* Ga$_3$AlN$_2$As$_2$ (space group Fmm2): TM N(E) within ~0.2 eV of E$_F$ 0.150 states/eV per atom
* Ba$_2$CuNiO$_4$ (space group C2/m), -2% biaxial strain in the (001) plane: SCAN0 calculated electronic band gap 4.03 eV